Relaxed structures from a DFT study of the step WF6 → WF5* + F* on bare Mo(110)

They can include metastable forms, forms that only their symmetry keeps from distorting, and reference structures, such as a clean host or a free molecule. Many lattices were held, and may come from another functional. Learned potentials proposed many of the starting structures, and made any amorphous part.

A slab (6 F, 64 Mo and 1 W atoms), relaxed in r2SCAN+rVV10 with the first 32 atoms held:
71
Lattice="10.8912 0 0 -3.6304 10.2683 0 0 0 21" pbc="T T F"
Mo 0.908 1.284 4.75
Mo 3.63 1.284 4.75
Mo 6.353 1.284 4.75
Mo 9.076 1.284 4.75
Mo 0 3.851 4.75
Mo 2.723 3.851 4.75
Mo 5.446 3.851 4.75
Mo 8.168 3.851 4.75
Mo -0.908 6.418 4.75
Mo 1.815 6.418 4.75
Mo 4.538 6.418 4.75
Mo 7.261 6.418 4.75
Mo -1.815 8.985 4.75
Mo 0.908 8.985 4.75
Mo 3.63 8.985 4.75
Mo 6.353 8.985 4.75
Mo 0 0 6.973
Mo 2.723 0 6.973
Mo 5.446 0 6.973
Mo 8.168 0 6.973
Mo -0.908 2.567 6.973
Mo 1.815 2.567 6.973
Mo 4.538 2.567 6.973
Mo 7.261 2.567 6.973
Mo -1.815 5.134 6.973
Mo 0.908 5.134 6.973
Mo 3.63 5.134 6.973
Mo 6.353 5.134 6.973
Mo -2.723 7.701 6.973
Mo 0 7.701 6.973
Mo 2.723 7.701 6.973
Mo 5.446 7.701 6.973
Mo 3.599 1.25 9.192
Mo 0.892 1.291 9.222
Mo 6.334 1.293 9.21
Mo 9.051 1.297 9.211
Mo 2.732 3.843 9.21
Mo -0.004 3.855 9.195
Mo 5.446 3.852 9.174
Mo 8.145 3.865 9.203
Mo -0.89 6.413 9.199
Mo 1.839 6.4 9.213
Mo 4.558 6.406 9.211
Mo 7.282 6.453 9.185
Mo -1.821 8.99 9.23
Mo 0.923 8.973 9.185
Mo 3.63 8.983 9.198
Mo 6.332 8.998 9.197
Mo 8.199 0.011 11.315
Mo 1.719 2.6 11.334
Mo 9.893 2.623 11.311
Mo -1.761 5.14 11.315
Mo 0.928 5.099 11.316
Mo -2.712 7.71 11.28
Mo -0.005 7.712 11.322
Mo 2.72 7.699 11.306
Mo 5.437 7.758 11.314
Mo -0.846 10.192 11.316
Mo 1.819 10.224 11.309
Mo 10.837 0.025 11.369
Mo 4.489 2.496 11.361
Mo 3.69 5.099 11.437
Mo 6.4 5.226 11.381
Mo 7.193 2.607 11.451
F 1.537 0.857 12.783
W 5.429 3.843 13.433
F 4.249 2.263 13.547
F 7.032 2.704 13.646
F 3.823 4.987 13.629
F 6.566 5.446 13.582
F 5.414 3.829 15.345

A slab (6 F, 64 Mo and 1 W atoms), relaxed in rev-vdW-DF2 with the first 32 atoms held:
71
Lattice="10.8912 0 0 -3.6304 10.2683 0 0 0 21" pbc="T T F"
Mo 0.908 1.284 4.75
Mo 3.63 1.284 4.75
Mo 6.353 1.284 4.75
Mo 9.076 1.284 4.75
Mo 0 3.851 4.75
Mo 2.723 3.851 4.75
Mo 5.446 3.851 4.75
Mo 8.168 3.851 4.75
Mo -0.908 6.418 4.75
Mo 1.815 6.418 4.75
Mo 4.538 6.418 4.75
Mo 7.261 6.418 4.75
Mo -1.815 8.985 4.75
Mo 0.908 8.985 4.75
Mo 3.63 8.985 4.75
Mo 6.353 8.985 4.75
Mo 0 0 6.973
Mo 2.723 0 6.973
Mo 5.446 0 6.973
Mo 8.168 0 6.973
Mo -0.908 2.567 6.973
Mo 1.815 2.567 6.973
Mo 4.538 2.567 6.973
Mo 7.261 2.567 6.973
Mo -1.815 5.134 6.973
Mo 0.908 5.134 6.973
Mo 3.63 5.134 6.973
Mo 6.353 5.134 6.973
Mo -2.723 7.701 6.973
Mo 0 7.701 6.973
Mo 2.723 7.701 6.973
Mo 5.446 7.701 6.973
Mo 0.894 1.29 9.216
Mo 3.599 1.251 9.188
Mo 6.334 1.295 9.206
Mo 9.052 1.296 9.204
Mo 2.734 3.844 9.207
Mo -0.003 3.854 9.19
Mo 5.446 3.852 9.171
Mo 8.144 3.865 9.2
Mo -0.891 6.414 9.194
Mo 1.839 6.4 9.207
Mo 4.558 6.404 9.208
Mo 7.282 6.452 9.18
Mo -1.821 8.991 9.223
Mo 0.921 8.974 9.181
Mo 3.63 8.983 9.192
Mo 6.332 8.998 9.191
Mo 8.193 0.011 11.307
Mo 1.715 2.596 11.327
Mo 9.895 2.623 11.303
Mo -1.76 5.142 11.309
Mo 0.927 5.101 11.31
Mo -2.715 7.711 11.276
Mo -0.004 7.709 11.316
Mo 2.721 7.7 11.298
Mo 5.437 7.759 11.307
Mo -0.844 10.193 11.312
Mo 1.822 10.223 11.304
Mo 10.838 0.027 11.359
Mo 4.488 2.496 11.356
Mo 7.191 2.608 11.444
Mo 3.692 5.098 11.429
Mo 6.402 5.225 11.374
F 1.541 0.846 12.8
W 5.429 3.846 13.44
F 4.244 2.251 13.549
F 7.046 2.695 13.646
F 3.809 5 13.628
F 6.577 5.463 13.579
F 5.417 3.836 15.364

A slab (6 F, 64 Mo and 1 W atoms), relaxed in PBEsol with the first 32 atoms held:
71
Lattice="10.8912 0 0 -3.6304 10.2683 0 0 0 21" pbc="T T F"
Mo 0.908 1.284 4.75
Mo 3.63 1.284 4.75
Mo 6.353 1.284 4.75
Mo 9.076 1.284 4.75
Mo 0 3.851 4.75
Mo 2.723 3.851 4.75
Mo 5.446 3.851 4.75
Mo 8.168 3.851 4.75
Mo -0.908 6.418 4.75
Mo 1.815 6.418 4.75
Mo 4.538 6.418 4.75
Mo 7.261 6.418 4.75
Mo -1.815 8.985 4.75
Mo 0.908 8.985 4.75
Mo 3.63 8.985 4.75
Mo 6.353 8.985 4.75
Mo 0 0 6.973
Mo 2.723 0 6.973
Mo 5.446 0 6.973
Mo 8.168 0 6.973
Mo -0.908 2.567 6.973
Mo 1.815 2.567 6.973
Mo 4.538 2.567 6.973
Mo 7.261 2.567 6.973
Mo -1.815 5.134 6.973
Mo 0.908 5.134 6.973
Mo 3.63 5.134 6.973
Mo 6.353 5.134 6.973
Mo -2.723 7.701 6.973
Mo 0 7.701 6.973
Mo 2.723 7.701 6.973
Mo 5.446 7.701 6.973
Mo 5.447 3.852 9.145
Mo 3.597 1.249 9.164
Mo 0.892 1.29 9.19
Mo 6.332 1.294 9.183
Mo 9.05 1.297 9.182
Mo 2.734 3.842 9.183
Mo -0.003 3.854 9.165
Mo 8.143 3.867 9.177
Mo -0.89 6.414 9.171
Mo 1.841 6.399 9.185
Mo 4.56 6.404 9.185
Mo 7.285 6.455 9.156
Mo -1.822 8.991 9.198
Mo 0.921 8.974 9.158
Mo 3.63 8.983 9.169
Mo 6.332 8.998 9.167
Mo -2.713 7.71 11.224
Mo 2.721 7.701 11.245
Mo 8.193 0.012 11.254
Mo 10.838 0.03 11.302
Mo 4.486 2.49 11.306
Mo 1.711 2.592 11.273
Mo 9.895 2.624 11.251
Mo -1.758 5.14 11.255
Mo 0.926 5.098 11.256
Mo 6.408 5.232 11.324
Mo -0.003 7.711 11.26
Mo 5.438 7.761 11.254
Mo -0.85 10.194 11.26
Mo 1.819 10.221 11.25
Mo 7.189 2.612 11.393
Mo 3.697 5.094 11.379
F 1.534 0.84 12.723
W 5.431 3.847 13.361
F 4.256 2.262 13.477
F 6.571 5.454 13.504
F 7.038 2.704 13.57
F 3.822 4.994 13.553
F 5.419 3.838 15.273
